Calculations on Ag2MnSiSe4 (Pmn2_1, #31) with r2SCAN+rVV10 yield a field gradient Vzz (Ag) of -5.15 ×10²¹ V/m², a field gradient's asymmetry (Ag) of 0.76, a field gradient Vzz (Mn) of 1.65 ×10²¹ V/m², a field gradient's asymmetry (Mn) of 0.15, a quadrupole coupling size (Mn) of 13.2 MHz and a highest NQR line (Mn) of 3.93 MHz.
Calculations on BaNdReN4 (P2_1/m, #11) with r²SCAN (remark: 4f levels left out) yield an energy above hull of 0.0 meV/atom, a density of 6.75 g/cm³ and a formation energy with spin-orbit coupling of -1.048 eV/atom.
With r2SCAN+U+rVV10 shifted to the HSE06 gap, we obtain for Mn(NH3)2I2 (C2/m) a refractive index at 589 nm (at 6° from a) of 1.85, a refractive index at 589 nm (along b) of 1.97 and a refractive index at 589 nm (nearly perpendicular to the ab plane) of 1.99.
Calculations on Ta4Fe7Ge6 (Im-3m) with r²SCAN yield a log moment slope with log volume of 2.11 and a hydrostatic bulk modulus of 167 GPa.